diamond cubic Si [Fd-3m], Zn on Si's site next to interstitial Cr, charge +1, spin 3/2, about C3v symmetry, nucleus: Si with 3 Si at 2.36 Å, 1 Zn at 2.55 Å and 1 Cr at 2.61 Å, 2.61 Å from the atom with the most spin, mean of 3 alike; PBEsol on HSE06 geometries (remark: may be spin-contaminated); local spin population from Voronoi analysis: -0.008 electrons
4H-SiC [P63mc], Mg on Si's site next to Si on C's site, 4H polytype, charge +1, spin 1/2, on the hexagonal site of Si and the quasi-cubic site of C, about Cs symmetry, nucleus: Si with 3 C at 1.87 to 1.90 Å and 1 Si at 2.30 Å, 2.3 Å from the atom with the most spin; PBEsol on HSE06 geometries (remark: this charge is never the stable one); local spin population from Voronoi analysis: 0.010 electrons
wurtzite AlN, defect pair of Al-site Ge and Al-site Y, charge 0, spin 1/2, about C1 symmetry, nucleus: Y with 5 N at 2.16 to 2.93 Å, part of the defect, 2.92 Å from the atom with the most spin; r²SCAN on HSE06 geometries (remark: this charge is never the stable one); local spin population from Voronoi analysis: 0.112 electrons
cubic Y₂O₃, Y-site Zn, charge +2, spin 3/2, on the Y site with 6 O at a mean 2.28 Å, about C3 symmetry, nucleus: Y with 6 O at 2.20 to 2.39 Å, 2.39 Å from the atom with the most spin, mean of 3 alike; hybrid DFT (HSE06) (remark: a lower, rearranged state exists; the ground state is unsure); local spin population from Voronoi analysis: -0.006 electrons; site-projected net spin of s character (PAW sphere): -0.002 electrons; N_d↑ − N_d↓ in the atom's PAW sphere: -0.006 electrons; f-electron spin density integrated over the atomic PAW sphere: 0.002 electrons